Simulation summary

compound; theory; bulk modulus B0 [GPa]
D03-ordered Fe3Co; r²SCAN; 203